DFT results

Compound, Symmetry, System, Functional, Result, experimental value
monoclinic CsSc13In12Hf5Se36, "P2/m, monoclinic", -, r2SCAN+rVV10, ρ 5.23 g/cm3; E_hull (compound itself excluded from the hull) 44 meV/atom; cohesion energy 4.68 eV per atom, -
orthorhombic VO, "Cmcm, orthorhombic", -, r2SCAN+U, ρ 5.57 g/cm3; E_hull (compound itself excluded from the hull) 34 meV/atom, VO (Fm-3m): density = 5.55 g/cm³ (298 K)
triclinic NaSbS2, "P1, triclinic", -, r2SCAN, ρ 3.49 g/cm3; E_hull (compound itself excluded from the hull) 21 meV/atom; cohesion energy 3.17 eV per atom, "NaSbS2 (β, NaCl type, high-temperature modification, Fm-3m): density = 3.6 g/cm³ (X-ray density)"
orthorhombic Zr3FeN, "Cmcm, orthorhombic", -, r2SCAN, ρ 6.96 g/cm3; E_hull (compound itself excluded from the hull) 48 meV/atom; cohesion energy 6.14 eV per atom; density of states at the Fermi energy 0.69 per eV per atom, -
hexagonal La3TiSb5, "P6_3/mcm, hexagonal", -, r2SCAN+rVV10, ρ 7.15 g/cm3; E_hull (compound itself excluded from the hull) -17 meV/atom; cohesion energy 4.67 eV per atom; density of states at the Fermi energy 0.31 per eV per atom, -
trigonal CuAuTe3, "P3m1, trigonal", -, r2SCAN+rVV10, ρ 8.26 g/cm3; E_hull (compound itself excluded from the hull) 100 meV/atom; cohesion energy 3.06 eV per atom; density of states at the Fermi energy 0.59 per eV per atom, -
monoclinic Lu15IrO24, "C2, monoclinic", -, r2SCAN, ρ 9.60 g/cm3; E_hull (compound itself excluded from the hull) 53 meV/atom; cohesion energy 7.07 eV per atom, -
half-Heusler NbRuSb, "F-43m, cubic", -, r2SCAN+rVV10, ρ 9.04 g/cm3; E_hull (compound itself excluded from the hull) -201 meV/atom; cohesion energy 5.94 eV per atom, -
monoclinic Sr2PtTiO6, "P2_1/c, monoclinic", -, r2SCAN, ρ 7.06 g/cm3; E_hull (compound itself excluded from the hull) 0 meV/atom; cohesion energy 5.67 eV per atom, -
Mo8TcBi, Cmcm, no spin, r2SCAN+rVV10, ρ 10.54 g/cm3; cohesion energy 5.69 eV per atom; density of states at the Fermi energy 0.459 per eV per atom, -
wurtzite HgS, -, -, r2SCAN+rVV10, ρ 7.54 g/cm3; E_hull (compound itself excluded from the hull) 44 meV/atom; cohesion energy 2.11 eV per atom, "HgS (phase not stated): density = 8.1 g/cm³ (given as specific gravity), cohesive energy = 391 kJ/mol (heats of formation)"
tetragonal Na2MgPd2, "I4/mmm, tetragonal", -, r2SCAN, ρ 4.65 g/cm3; E_hull (compound itself excluded from the hull) 34 meV/atom; cohesion energy 2.73 eV per atom; density of states at the Fermi energy 0.26 per eV per atom, -
tetragonal AgCuMgSiTe4, "I-4, tetragonal", -, r2SCAN+rVV10, ρ 5.26 g/cm3; E_hull (compound itself excluded from the hull) 19 meV/atom; cohesion energy 3.31 eV per atom, -
ZnMoO4, P-1, -, r2SCAN, ρ 4.34 g/cm3; E_hull (compound itself excluded from the hull) -24 meV/atom; cohesion energy 5.06 eV per atom, density = 4.34 g/cm³
AgNi2O4, P2/m, -, r2SCAN, ρ 5.83 g/cm3; E_hull (compound itself excluded from the hull) -6 meV/atom; cohesion energy 4.21 eV per atom; density of states at the Fermi energy 0.07 per eV per atom, -
cubic Ni2In2O7, "Fd-3m, cubic", -, r2SCAN, ρ 6.91 g/cm3; E_hull (compound itself excluded from the hull) -31 meV/atom; cohesion energy 4.45 eV per atom, -
Li3ZnGa2AlS7, P1, -, r2SCAN+rVV10, ρ 2.90 g/cm3; E_hull (compound itself excluded from the hull) 39 meV/atom; cohesion energy 3.91 eV per atom, -
AgZn16Ge8Si8As31, P1, -, r2SCANh, ρ 5.05 g/cm3, -
monoclinic AgTiNbO5, "P2_1/m, monoclinic", -, r2SCAN, ρ 4.93 g/cm3; E_hull (compound itself excluded from the hull) 22 meV/atom; cohesion energy 6.06 eV per atom, -
orthorhombic Cs2LaPd5As2, "Cmcm, orthorhombic", -, r2SCAN, ρ 7.17 g/cm3; E_hull (compound itself excluded from the hull) -25 meV/atom; cohesion energy 3.85 eV per atom; density of states at the Fermi energy 0.23 per eV per atom, -
monoclinic Fe5Ni7, "C2/m, monoclinic", -, r2SCAN, ρ 8.61 g/cm3; E_hull (compound itself excluded from the hull) 32 meV/atom; cohesion energy 4.74 eV per atom; density of states at the Fermi energy 0.55 per eV per atom, -
hexagonal HfW17S36, "P-6m2, hexagonal", -, optB86b-vdW, ρ 7.56 g/cm3; E_hull (compound itself excluded from the hull) 29 meV/atom; density of states at the Fermi energy 0.14 per eV per atom, -
Hg5Cd12GeSe6S12, Cm, -, r2SCAN+rVV10, ρ 5.82 g/cm3; E_hull (compound itself excluded from the hull) 57 meV/atom; cohesion energy 2.69 eV per atom, -
monoclinic Mn2FeGaAl2, "C2/m, monoclinic", -, r2SCAN, ρ 5.88 g/cm3; E_hull (compound itself excluded from the hull) 9 meV/atom; cohesion energy 3.79 eV per atom; density of states at the Fermi energy 0.45 per eV per atom, -
orthorhombic ThOs2B2, "Fddd, orthorhombic", -, r2SCAN, ρ 13.89 g/cm3; E_hull (compound itself excluded from the hull) -92 meV/atom; cohesion energy 7.49 eV per atom; density of states at the Fermi energy 0.27 per eV per atom, -
orthorhombic TiTaFeCoAs2, "Pmm2, orthorhombic", -, r2SCAN, ρ 9.25 g/cm3; E_hull (compound itself excluded from the hull) 35 meV/atom; cohesion energy 5.24 eV per atom, -
tetragonal BaCuO2, "P4_2/mmc, tetragonal", -, r2SCAN+U, ρ 6.40 g/cm3, -
monoclinic Cs3Ta18W12Sn2Sb4, "C2/m, monoclinic", -, r2SCAN+rVV10, ρ 13.09 g/cm3; E_hull (compound itself excluded from the hull) 70 meV/atom; cohesion energy 7.09 eV per atom; density of states at the Fermi energy 0.63 per eV per atom, -
rhombohedral CsScSe2, "R-3m, rhombohedral", -, r2SCAN+rVV10, ρ 4.84 g/cm3; E_hull (compound itself excluded from the hull) -27 meV/atom; cohesion energy 4.45 eV per atom, -
monoclinic Na3Li2NbO4(O2), "C2/c, monoclinic", -, r2SCAN, ρ 3.06 g/cm3; E_hull (compound itself excluded from the hull) 93 meV/atom; cohesion energy 4.53 eV per atom, -
orthorhombic BiCu2SbS4, "Pmn2_1, orthorhombic", -, r2SCAN+rVV10, ρ 5.79 g/cm3; E_hull (compound itself excluded from the hull) 20 meV/atom; cohesion energy 3.59 eV per atom, -
WNiP, P-62m, -, LDA, ρ 12.81 g/cm3; E_hull (compound itself excluded from the hull) -3 meV/atom; density of states at the Fermi energy 0.75 per eV per atom, -